DFT results

formula; space group; case; theory; result
CuMgNaSe2; #13; -; r²SCAN; "crystal density 3.788 g/cm3; average nearest-neighbor distance 2.463 Å; cell parameter a 6.792 Å; unit-cell parameter b 5.111 Å; lattice parameter c 6.920 Å; β angle of the conventional unit cell 101.2 degrees"
MgBaTe2; #166; -; r²SCAN; "crystal density 5.031 g/cm3; average nearest-neighbor distance 3.168 Å; cell parameter a 4.582 Å; lattice parameter c 22.70 Å; average nearest-neighbor distance at the 6-coordinate Mg site 3.072 Å"
Pt3Nb; #139; -; r²SCAN; "crystal density 18.01 g/cm3; average nearest-neighbor distance 2.784 Å; cell parameter a 3.938 Å; lattice parameter c 8.067 Å; average nearest-neighbor distance at the 12-coordinate Pt site 2.807 Å"
Ni9Pt2Mn; #164; -; r²SCAN; "crystal density 11.49 g/cm3; average nearest-neighbor distance 2.528 Å; cell parameter a 5.094 Å; lattice parameter c 6.261 Å; average distance from Mn to its 12 nearest neighbors 2.545 Å; average distance from Pt to its 12 nearest neighbors 2.553 Å"
CuIr2Sc4; #166; -; r²SCAN; "crystal density 7.990 g/cm3; average nearest-neighbor distance 2.742 Å; cell parameter a 4.538 Å; lattice parameter c 21.95 Å; average nearest-neighbor distance at the 14-coordinate Cu site 2.959 Å"
AgCu3In2; P3m1; -; r²SCAN; "crystal density 8.825 g/cm3; average nearest-neighbor distance 2.647 Å; cell parameter a 2.985 Å; lattice parameter c 12.88 Å; average nearest-neighbor distance at the 12-coordinate In site 2.913 Å"
L12 Pt3Ag; Pm-3m; +2.4% biaxial strain in the (001) plane; r²SCAN; "crystal density 18.20 g/cm3; average nearest-neighbor distance 2.792 Å; shortest Ag–X distance (X in the first shell) 2.792 Å; longest Ag–neighbour distance in the first coordination sphere 2.874 Å; out-of-plane strain ε⊥ for the (001) orientation -3.499 %"